When Ag₂InAsS₄ (space group P1, no. 1) is calculated with DFT (r2SCAN), the electronic permittivity is 9.54, the ionic permittivity is 8.80, the refractive index is 3.09, the birefringence is 0.181, the reflectance below the gap is 0.261 and the electronic polarisability is 29.7 Å³ per formula unit. When MnMo₂O₈ (space group P1̄, no. 2) (at 300 K) is calculated with r²SCAN+U+rVV10, the frequency below which heat is carried (50%) is 60 cm-1 and the frequency below which heat is carried (90%) is 197 cm-1. When RbMnP (space group P4/nmm, no. 129) is calculated with r²SCAN+rVV10, the rms displacement along one axis at 0 K (Rb) is 0.050 Å, the rms displacement along one axis at 0 K (Mn) is 0.046 Å and the rms displacement along one axis at 0 K (P) is 0.052 Å. We ran HSE06 + SOC on free holes in IrAsS (space group Pca2₁, no. 29) and found that its Seebeck coefficient at 900 K (doping 1e+18 per cm³) is 779 μV/K, its Seebeck coefficient at 900 K (doping 1e+19 per cm³) is 580 μV/K, its Seebeck coefficient at 900 K (doping 1e+20 per cm³) is 383 μV/K and its Seebeck coefficient at 900 K (doping 1e+21 per cm³) is 192 μV/K.